DFT results

| formula | symmetry | case | theory | shortest S-Ti distance [Å] | distance of S from the nearest ideal N site (a vacated one) [Å] |
|---|---|---|---|---|---|
| NTi2 | P42/mnm | S trapped at a vacancy of N, S coordinated by 6 Ti | r2SCAN | 2.23 | 0.00 |